DFT results

We ran r2SCAN on orthorhombic Y4NiAu3 (Pmm2, no. 25) and found that its imaginary part of the interband dielectric function at 3 eV is 6.3 and its imaginary part of the interband dielectric function at 5 eV is 5.7.

When tetragonal La3PdIn11 (P4/mmm, no. 123) is calculated with r2SCAN, the imaginary part of the interband dielectric function at 3 eV is 8.4 and the imaginary part of the interband dielectric function at 5 eV is 7.3.

We ran r2SCAN on orthorhombic Y3Pd2Au (Cmmm, no. 65) and found that its imaginary part of the interband dielectric function at 3 eV is 4.6 and its imaginary part of the interband dielectric function at 5 eV is 11.

We ran r2SCAN on monoclinic MgPtSn2 (P21/m, no. 11) and found that its imaginary part of the interband dielectric function at 0.5 eV is 35, its imaginary part of the interband dielectric function at 0.75 eV is 44, its imaginary part of the interband dielectric function at 1 eV is 47, its imaginary part of the interband dielectric function at 1.25 eV is 43, its imaginary part of the interband dielectric function at 1.5 eV is 33 and its imaginary part of the interband dielectric function at 2 eV is 25.

When hexagonal InGa4Bi (P6/mmm, no. 191) is calculated with r2SCAN, the imaginary part of the interband dielectric function at 0.5 eV is 102, the imaginary part of the interband dielectric function at 0.75 eV is 80, the imaginary part of the interband dielectric function at 1 eV is 66, the imaginary part of the interband dielectric function at 1.25 eV is 51, the imaginary part of the interband dielectric function at 1.5 eV is 43 and the imaginary part of the interband dielectric function at 2 eV is 34.

When rhombohedral CuCo3Pd2Se8 (R3m, no. 160) is calculated with r2SCAN, the imaginary part of the interband dielectric function at 3 eV is 12 and the imaginary part of the interband dielectric function at 5 eV is 4.3.

We ran r2SCAN on cubic Laves phase ThRu2 and found that its imaginary part of the interband dielectric function at 3 eV is 22 and its imaginary part of the interband dielectric function at 5 eV is 12.

We ran r2SCAN on hexagonal CrCoGe (P63/mmc, no. 194) and found that its imaginary part of the interband dielectric function at 0.5 eV is 34, its imaginary part of the interband dielectric function at 0.75 eV is 32, its imaginary part of the interband dielectric function at 1 eV is 27, its imaginary part of the interband dielectric function at 1.25 eV is 32, its imaginary part of the interband dielectric function at 1.5 eV is 23 and its imaginary part of the interband dielectric function at 2 eV is 15.

We ran r2SCAN on HfTi2Ir2In3 (Amm2) and found that its imaginary part of the interband dielectric function at 3 eV is 18 and its imaginary part of the interband dielectric function at 5 eV is 12.

We ran r2SCAN on hexagonal TiPtZn (P63/mmc, no. 194) and found that its imaginary part of the interband dielectric function at 0.5 eV is 44, its imaginary part of the interband dielectric function at 0.75 eV is 69, its imaginary part of the interband dielectric function at 1 eV is 60, its imaginary part of the interband dielectric function at 1.25 eV is 46, its imaginary part of the interband dielectric function at 1.5 eV is 33 and its imaginary part of the interband dielectric function at 2 eV is 28.

When monoclinic Pt2Zn3 (C2/m, no. 12) is calculated with r2SCAN, the imaginary part of the interband dielectric function at 3 eV is 9.5 and the imaginary part of the interband dielectric function at 5 eV is 7.6.

We ran r2SCAN on rhombohedral La3Cu2Al7 (R-3m, no. 166) and found that its imaginary part of the interband dielectric function at 3 eV is 15 and its imaginary part of the interband dielectric function at 5 eV is 9.7.

When tetragonal CaCuAlSi2 (I-4m2, no. 119) is calculated with r2SCAN, the imaginary part of the interband dielectric function at 3 eV is 19 and the imaginary part of the interband dielectric function at 5 eV is 8.1.

We ran r2SCAN on tetragonal BaZnAlSi2 (I-4m2, no. 119) and found that its imaginary part of the interband dielectric function at 3 eV is 20 and its imaginary part of the interband dielectric function at 5 eV is 7.5.

We ran r2SCAN+rVV10 on monoclinic Mg5Bi2 (C2/c, no. 15) and found that its imaginary part of the interband dielectric function at 0.5 eV is 93, its imaginary part of the interband dielectric function at 0.75 eV is 61, its imaginary part of the interband dielectric function at 1 eV is 45, its imaginary part of the interband dielectric function at 1.25 eV is 34, its imaginary part of the interband dielectric function at 1.5 eV is 28 and its imaginary part of the interband dielectric function at 2 eV is 26.

We ran r2SCAN on HfRu5Al4 (P4/mmm) and found that its imaginary part of the interband dielectric function at 0.5 eV is 61, its imaginary part of the interband dielectric function at 0.75 eV is 20, its imaginary part of the interband dielectric function at 1 eV is 8.2, its imaginary part of the interband dielectric function at 1.25 eV is 5.4, its imaginary part of the interband dielectric function at 1.5 eV is 6.4 and its imaginary part of the interband dielectric function at 2 eV is 7.3.

When orthorhombic Ca4In3Ge (Pmm2, no. 25) is calculated with r2SCAN, the imaginary part of the interband dielectric function at 0.5 eV is 9.6, the imaginary part of the interband dielectric function at 0.75 eV is 8.8, the imaginary part of the interband dielectric function at 1 eV is 10, the imaginary part of the interband dielectric function at 1.25 eV is 11, the imaginary part of the interband dielectric function at 1.5 eV is 21 and the imaginary part of the interband dielectric function at 2 eV is 19.

When hexagonal HfPdAl (P-62c, no. 190) is calculated with r2SCAN, the imaginary part of the interband dielectric function at 3 eV is 14 and the imaginary part of the interband dielectric function at 5 eV is 11.

When cubic ScRhGa3 (Pm-3m, no. 221) is calculated with r2SCAN, the imaginary part of the interband dielectric function at 3 eV is 17 and the imaginary part of the interband dielectric function at 5 eV is 11.

When cubic Fr2TlAgI6 (Fm-3m, no. 225) is calculated with r2SCAN+rVV10, the imaginary part of the interband dielectric function at 3 eV is 1.2 and the imaginary part of the interband dielectric function at 5 eV is 2.3.

We ran r2SCAN+rVV10 on monoclinic La6GeP2Se3 (C2/m, no. 12) and found that its imaginary part of the interband dielectric function at 0.5 eV is 2.3, its imaginary part of the interband dielectric function at 0.75 eV is 1.5, its imaginary part of the interband dielectric function at 1 eV is 2.0, its imaginary part of the interband dielectric function at 1.25 eV is 4.1, its imaginary part of the interband dielectric function at 1.5 eV is 5.0 and its imaginary part of the interband dielectric function at 2 eV is 3.8.

We ran r2SCAN on trigonal SrMgRh2Ga2 (P-3m1, no. 164) and found that its imaginary part of the interband dielectric function at 3 eV is 7.6 and its imaginary part of the interband dielectric function at 5 eV is 4.1.

We ran r2SCAN on Ba3Pd2Ga9 (Immm) and found that its imaginary part of the interband dielectric function at 0.5 eV is 53, its imaginary part of the interband dielectric function at 0.75 eV is 35, its imaginary part of the interband dielectric function at 1 eV is 31, its imaginary part of the interband dielectric function at 1.25 eV is 29, its imaginary part of the interband dielectric function at 1.5 eV is 26 and its imaginary part of the interband dielectric function at 2 eV is 23.

We ran r2SCAN on rhombohedral LaSc2Cu4Al (R-3m, no. 166) and found that its imaginary part of the interband dielectric function at 0.5 eV is 69, its imaginary part of the interband dielectric function at 0.75 eV is 49, its imaginary part of the interband dielectric function at 1 eV is 52, its imaginary part of the interband dielectric function at 1.25 eV is 41, its imaginary part of the interband dielectric function at 1.5 eV is 27 and its imaginary part of the interband dielectric function at 2 eV is 11.

We ran r2SCAN on hexagonal Lu5Si3B (P63/mcm, no. 193) and found that its imaginary part of the interband dielectric function at 0.5 eV is 52, its imaginary part of the interband dielectric function at 0.75 eV is 34, its imaginary part of the interband dielectric function at 1 eV is 24, its imaginary part of the interband dielectric function at 1.25 eV is 22, its imaginary part of the interband dielectric function at 1.5 eV is 20 and its imaginary part of the interband dielectric function at 2 eV is 16.

When orthorhombic CaScSi2 (Amm2, no. 38) is calculated with r2SCAN, the imaginary part of the interband dielectric function at 3 eV is 15 and the imaginary part of the interband dielectric function at 5 eV is 8.8.

We ran r2SCAN+rVV10 on monoclinic Y6GeAs2Te3 (C2/m, no. 12) and found that its imaginary part of the interband dielectric function at 3 eV is 8.5 and its imaginary part of the interband dielectric function at 5 eV is 10.

When Pd8Sb2S (C2/m) is calculated with r2SCAN, the imaginary part of the interband dielectric function at 0.5 eV is 67, the imaginary part of the interband dielectric function at 0.75 eV is 39, the imaginary part of the interband dielectric function at 1 eV is 34, the imaginary part of the interband dielectric function at 1.25 eV is 26, the imaginary part of the interband dielectric function at 1.5 eV is 23 and the imaginary part of the interband dielectric function at 2 eV is 15.

We ran r2SCAN on tetragonal YIrPtSi2 (P4/nmm, no. 129) and found that its imaginary part of the interband dielectric function at 0.5 eV is 33, its imaginary part of the interband dielectric function at 0.75 eV is 31, its imaginary part of the interband dielectric function at 1 eV is 28, its imaginary part of the interband dielectric function at 1.25 eV is 23, its imaginary part of the interband dielectric function at 1.5 eV is 14 and its imaginary part of the interband dielectric function at 2 eV is 14.

We ran r2SCAN on Ta4W3Ru (Pmmm) and found that its imaginary part of the interband dielectric function at 3 eV is 18 and its imaginary part of the interband dielectric function at 5 eV is 18.

When hexagonal SrPd6Al4 (P-6m2, no. 187) is calculated with r2SCAN, the imaginary part of the interband dielectric function at 3 eV is 10 and the imaginary part of the interband dielectric function at 5 eV is 5.1.

We ran r2SCAN on Ag6Zn6In (P6/mmm) and found that its imaginary part of the interband dielectric function at 3 eV is 7.9 and its imaginary part of the interband dielectric function at 5 eV is 3.2.